Computed values

crystal & case & method & remark & lg of the substrate-to-substrate uptake rate ratio, Cu(111) divided by TiO$_2$, T = 150 °C & lg of the substrate-to-substrate uptake rate ratio, Cu(111) divided by TiO$_2$, T = 250 °C & lg of the substrate-to-substrate uptake rate ratio, Cu(111) divided by TiO$_2$, T = 350 °C \\
\hline
clean Cu(111) compared with amorphous TiO$_2$ with an OH density of 4.1 nm⁻² & initial uptake of HfI4 with no inhibitor, precursor at 10 Pa & transition-state theory on r²SCAN+rVV10 (no better than guessing on published processes) & this method missed its lab check on sticking probabilities; first steps on ideal surfaces, not a film's selectivity; one patch of a glass that a learned potential made; this approach missed its lab check on selectivity; uptake on Cu(111) may be too high; uptake on TiO2 may be too high & 0.0 & 0.0 & 0.0 \\